We ran r2SCAN on Ca3WO6 (tricalcium tungstate) (R-3, rhombohedral) and found that its m*_DOS (electrons) is 4.2 mₑ, its effective density of states in the conduction band at 300 K is 2.2e+20 per cm³, its energy separation to the next conduction band is 0.13 eV, its hole effective mass m_p* is 5.3 mₑ, its valence-band density-of-states effective mass is 14 mₑ and its N_V (300 K) is 1.4e+21 per cm³.